{"compound": "Pb3Ge5", "space_group": "Amm2", "method": "hybrid DFT (HSE06)", "bulk modulus [GPa]": 47}
{"compound": "Co2In3", "space_group": "P-3m1", "method": "DFT (r2SCAN)", "density [g/cm³]": 8.605, "mean distance to the nearest neighbour [Å]": 2.631, "lattice constant a [Å]": 4.403, "lattice constant c [Å]": 5.315, "mean distance from the Co site to its 11 nearest neighbours [Å]": 2.769}